Relaxed structures from a DFT study of a free-standing (101) film of 5 cation layers cut from monoclinic (P21/c) ZrO2; bare

They can include metastable forms, forms that only their symmetry keeps from distorting, and reference structures, such as a clean host or a free molecule. Many lattices were held, and may come from another functional. Learned potentials proposed many of the starting structures, and made any amorphous part.

A film (20 O and 10 Zr atoms), relaxed in r2SCAN+rVV10:
30
Lattice="5.2336 0 0 0 7.9328 0 0 0 22" pbc="T T F"
O 1.607 1.462 7.025
O 3.89 3.245 7.347
O 4.157 6.471 7.27
Zr 0.393 0.074 7.66
Zr 5.131 4.741 7.749
O 1.458 6.279 7.723
Zr 2.669 2.304 8.582
O 4.004 0.586 8.833
O 1.192 3.64 8.942
Zr 2.917 6.674 9.149
O 1.344 0.44 9.452
O 4.292 5.175 9.479
O 4.043 2.662 10.327
O 1.662 5.694 10.552
Zr 4.999 0.983 10.896
Zr 0.275 4.167 10.953
O 3.651 7.326 11.047
O 1.229 2.46 11.501
O 3.918 4.666 12.317
Zr 2.443 6.376 12.372
O 0.916 7.756 12.405
O 4.039 1.459 12.847
O 1.251 4.656 12.962
Zr 2.609 2.848 13.235
O 3.681 6.801 13.93
Zr 0.105 0.366 14.145
Zr 4.838 5.134 14.182
O 1.364 1.882 14.419
O 3.656 3.691 14.774
O 0.77 6.627 14.975
